Calculated properties

r²SCAN+rVV10 run on Bi2AgTe4 (R-3m, rhombohedral), orbitals: Ag Bi Te finished: single-layer E_vac − E_VBM (E_vac − EF for a metal) = 5.36 eV, vacuum-level shift from one side of a freestanding layer to the other = 0.00 eV, theoretical bandgap difference ΔEg (isolated layer minus bulk crystal) = 0.00 eV, 2D magnetization M2D of a freestanding layer = 0 μB per nm², exfoliation energy per unit area = 23.1 meV/Å^2
rev-vdW-DF2 run on Cu3Ga7Al4N4H12Se18 (C2, monoclinic) finished: single-layer E_vac − E_VBM (E_vac − EF for a metal) = 2.23 eV, vacuum-level shift from one side of a freestanding layer to the other = 0.00 eV, theoretical bandgap difference ΔEg (isolated layer minus bulk crystal) = -0.13 eV, 2D magnetization M2D of a freestanding layer = 0 μB per nm², exfoliation energy per unit area = 24.8 meV/Å^2
optB88-vdW run on 3R-TaS2 (R3m) finished: single-layer E_vac − E_VBM (E_vac − EF for a metal) = 6.16 eV, vacuum-level shift from one side of a freestanding layer to the other = 0.00 eV, theoretical bandgap difference ΔEg (isolated layer minus bulk crystal) = 0.00 eV, 2D magnetization M2D of a freestanding layer = 0 μB per nm², exfoliation energy per unit area = 25.8 meV/Å^2
r²SCAN+rVV10 run on InPdTe4 (C2/c, monoclinic), orbitals: In Pd Te finished: single-layer E_vac − E_VBM (E_vac − EF for a metal) = 5.29 eV, vacuum-level shift from one side of a freestanding layer to the other = 0.00 eV, theoretical bandgap difference ΔEg (isolated layer minus bulk crystal) = 0.00 eV, 2D magnetization M2D of a freestanding layer = 0 μB per nm², exfoliation energy per unit area = 34.7 meV/Å^2